Computed values

With DFT (r2SCAN), we obtain for a (10-10) slab of Sc4Ru3Ga (R-3m) (5.2 Å thick layer) an average nearest-neighbour interatomic distance of 2.526 angstrom, a vertical distance between the film's topmost and bottommost nuclei of 4.534 angstrom and a shortest nearest-neighbor distance of 2.371 angstrom.
Calculations on Sc4S3 (Cmmm) with HISS yield a DOS near E_F (about ±0.4 eV) of 0.411 states/eV per atom.
Calculations on a neutral Si-on-Ni antisite (next to 5 Si and 3 V) in VNi2Si3 (R3m) (24-atom cell) with hybrid DFT (HSE06) yield a DOS near E_F (about ±0.4 eV) of 0.337 states/eV per atom.
With HSE12s, we obtain for a (100) slab of CaY3Zr2N6 (C2/m) (7.1 Å thick layer) a work function Φ of 2.00 eV.